{"compound": "Al₂SrAs₂O₇", "space_group": "R32", "method": "r²SCAN", "square of the largest thickness-shear coupling factor k [%]": 3.9, "largest effective e31 of a substrate-clamped film [C/m²]": 0.47, "largest energy harvesting figure of merit e31,f²/ε [GPa]": 3.2}
{"compound": "MgBr₂·2H₂O", "space_group": "C2/m", "method": "r2SCAN+rVV10", "cv at 298 K [J g⁻¹ K⁻¹]": 0.673}